Compound  System  Functional  Remark  Result
freestanding GaN thin film with (0001) orientation and 6 cation layers derived from the wurtzite structure (P63mc)  2 by 2 cell, the positive face taking up 3 F⁻ and the negative face the same number of H⁺ for every 35 Å²  r²SCAN+rVV10  not checked against measurements; sensitive to the arrangement of H; the k-mesh can miss a band edge  electron affinity (from the bulk band edge, polarization's positive face) 5.35 eV; electron affinity (from the bulk band edge, polarization's negative face) 1.99 eV
free-standing (010) slab of monoclinic (P21/c) Hf0.5Zr0.5O2 with 6 cation layers  Hf/Zr alternating plane by plane, after adsorption of 3 H2O per side per 27 Å² cell  HSE06 on r²SCAN+rVV10 geometries  not checked against measurements; some molecules are loosely bound and turn easily; sensitive to the arrangement of H; the k-mesh can miss a band edge  electron affinity (from the bulk band edge, face with the higher vacuum level) 1.19 eV; electron affinity (from the bulk band edge, face with the lower vacuum level) 1.11 eV
free-standing (-111) slab of monoclinic (P21/c) HfO2 with 6 cation layers  2-by-1 cell, both faces clean  one-shot HSE06 on r²SCAN+rVV10 orbitals and geometries  not checked against measurements; the k-mesh can miss a band edge  electron affinity (from the bulk band edge, mean of both faces) 2.27 eV
free-standing (010) slab of monoclinic (P21/c) ZrO2 with 6 cation layers  1-by-2 cell, both faces clean  r²SCAN+rVV10  not checked against measurements; the k-mesh can miss a band edge  electron affinity (from the bulk band edge, mean of both faces) 3.94 eV